Simulation summary

formula, space group, case, functional, remark, result
Ru2Si, -, "(010) thin film, about 8 Å thick, with Co for the outermost Ru", HSE06, -, total magnetic moment per atom 0.6 μB per atom
Sc4Mo4B3C3, "P-1, No. 2", -, PBEsol, -, "electronic density of states near the Fermi level (within about 0.4 eV) 0.484 states/eV per atom; frequency of the highest optical mode at Γ in the computed cell 708.3 cm-1; energy of mixing ΔE_mix (reference states: Sc2Mo2C3 and Sc2Mo2B3, both in space group C2/m) 10.2 meV per atom"
In3Ga4AlP8, "Pm, No. 6", "neutral phosphorus vacancy (site 2 of 8), 32-atom cell, from the pure elements", r2SCAN, -, defect formation energy 4.1 eV
SrRh6GeAs3, "P-6m2, No. 187", "antimony replacing arsenic, 1 in 9", optB88-vdW, -, electronic density of states near the Fermi level (within about 0.4 eV) 0.474 states/eV per atom
ScAgP2Se6, P-31c, "sheet, 3 layers", HISS, doubtful: the cell may not be fully relaxed, E_vac − E_CBM 3.7 eV
VCr5, "Cmmm, No. 65", -, vdW-DF3-opt1, -, electronic density of states near the Fermi level (within about 0.2 eV) 0.568 states/eV per atom
Sc3CF3, R-3, "sheet, 1 layer", r²SCAN+D3(BJ), -, E_vac − EF 3.3 eV
HgZnSe2(110) surface, "I-42d, No. 122", 8.3 Å film, N12-SX, -, calculated energy gap 1.9 eV
Fe2Ge(10-10) surface, "P-62m, No. 189", 11.4 Å film, r2SCAN, -, E_vac − EF 4.6 eV
Zr3Ti3GaBi2, "P-62m, No. 189", -, LDA, -, electronic density of states near the Fermi level (within about 0.4 eV) 0.607 states/eV per atom
Ba3Sr4(101) surface, "I4/mmm, No. 139", 4.7 Å film, HSE06, doubtful, electronic density of states near the Fermi level (within about 0.2 eV) 1.185 states/eV per atom
Li2SnGeS4, Cm, "Ga substituting for Ge, 1 in 4", LDA, doubtful: it includes the strain energy of another functional's geometry, energy of substitution 0.1 eV
TaMoReSe6, "Cm, No. 8", "2D form, 3 layers", HSE06+D3, doubtful, ionization potential 5.3 eV
BaMg3La2, P4/mmm, "(101) surface, 11.4 Å film", PBEsol, -, electronic density of states near the Fermi level (within about 0.2 eV) 1.231 states/eV per atom
Zr4NiCu(101) surface, "P4/mcc, No. 124", 8.0 Å film, HSE06, doubtful: it includes the strain energy of another functional's geometry, surface formation energy 1.8 J m-2
Hf3ZrS2Se6, "P3m1, No. 156", "bromine replacing sulfur (site 1 of 2), 1 in 8", MACE-MPA-0+D3(BJ) (machine-learned potential), -, energy of substitution 0.2 eV